the lutetium gold selenide LuAuSe₂ (space group Pnma) was studied in r²SCAN+rVV10, where its heat of formation equals -1.25 eV/atom.
Sr4FeAlO8 (space group P4/mmm) was studied in r²SCAN, where its magnetic moment equals 0.30 μB per atom.
Within r²SCAN, B2 iron rhodium is found to have a mass per unit volume of 9.84 g cm⁻³, a cohesive energy of the solid of 5.29 eV/atom and a DOS at EF of 0.856 per eV per atom.
HgAgSbSe₃ (space group Cmc2₁) was studied in r²SCAN+rVV10, where its magnetic moment equals 0.00 μB per atom.